Calculated properties

With LAK, we obtain for Nb3Br8 in R-3m an a of 7.225 angstrom and a unit-cell edge length c of 40.129 angstrom. In the lab, it shows a = 7.08, c = 38.975 Å (β).